Computed values

MoMnAs (space group F-43m), (110)-oriented surface, 7.9 Å thick film
functional: PBEsol
specific surface energy: 2.41 J/m2

Sc2MnPd9 (space group P4/mmm), neutral O_{i}, supercell size: 24 atoms
functional: PBEsol+DMFT
maximum dynamically screened moment of a d shell in the paramagnetic state: 4.017 Bohr magnetons
maximum instantaneous local moment of a d shell: 4.092 Bohr magnetons

NbWS3Se (space group P3m1)
functional: rVV10
bulk modulus K: 56 GPa

RbCdBiCl6 (space group P312)
functional: HSE06+BSE
exciton binding energy (lowest direct state): 1.263 eV
lowest optically allowed excitonic transition energy: 3.821 eV
RI at 589 nm (incl. excitons): 2.002

In8Al (space group I4/mmm), (100) surface, 15.2 Å film
functional: r2SCAN
work function: 4.05 eV

Y3Fe4Ga4 (space group I-43m), (001)-oriented surface, 10.9 Å thick film
functional: PET-OMat-S (machine-learned potential)
specific surface energy: 1.42 J/m2

Pd2NiAu (space group P4/mmm)
functional: HSE12
density of electronic states g(E) within roughly 0.2 eV on either side of the Fermi level: 0.274 states/eV per atom
degree of spin polarisation around EF: -27.58 %
maximum local spin moment: 1.535 Bohr magnetons

Hf3ZrW2Si6C12 (space group P31m)
functional: WC
remark: doubtful: it includes the strain energy of another functional's geometry
formation energy: 0.03 eV atom⁻¹